Simulation summary

formula & symmetry & theory & bulk modulus B [GPa] \\
\hline
Cs3VTe4 & Pnma & PBEsol & 12 \\